Simulation summary

Crystal & Space group & Method & Result \\
\hline
cubic SnTe$_3$O$_8$ & Ia-3 & DFT (r2SCAN) & rate of change of the band gap with pressure 94.3 meV/GPa; computed band gap volume deformation potential -3.37 eV; computed slope of the minimum direct gap vs. ln(V/V$_0$) -3.36 eV; incompressibility K 35.7 GPa \\
monoclinic GaAl$_2$CrS$_6$ & C2/c & DFT (r2SCAN) & effective mass of holes at 12° to the a-axis 0.96 m_0; effective mass of holes in the b direction 1.8 m_0; m$_h$ at 12° to the (001) plane normal 3.0 m_0 \\